RPBE//r2SCAN+rVV10 run on α-cristobalite SiO2(101) with 4.9 Q3 silanols (single Si-OH) per nm², reaction O-GaCl2* + Sb(SiMe3)3 → O-GaCl(Sb(SiMe3)2)* + SiMe3Cl (ligand swap with a co-reactant; following O-H* + GaCl3 → O-GaCl2* + HCl; the grafted Ga is bonded to one O and one OH of the surface), surface supercell of 1.63 nm² (remark: not checked against measurements) finished: adsorption energy before reaction (negative if bound) = -0.25 eV, reaction energy (from the separated reactants to the separated products) = -0.26 eV, reaction energy (from the separated reactants to the separated products, at the best site found) = -0.54 eV, reaction energy (from the separated reactants to the adsorbed products, before desorption) = 0.21 eV, desorption energy of the gaseous product = -0.46 eV